[r2SCAN meta-GGA] ordered Sn0.5Ge0.5Se (R3m): shear modulus of elasticity = 18 GPa, modulus of elasticity in tension = 46 GPa
[r2SCAN+U] VWO4 (P-1): shear modulus of elasticity = 94 GPa, modulus of elasticity in tension = 246 GPa
[r2SCAN meta-GGA] ordered Hf1.5Zr0.5NbAl (Pm): shear modulus of elasticity = 48 GPa, modulus of elasticity in tension = 127 GPa
[GGA-PBEsol] TlPt3O6 (Cmmm): shear modulus of elasticity = 71 GPa, modulus of elasticity in tension = 190 GPa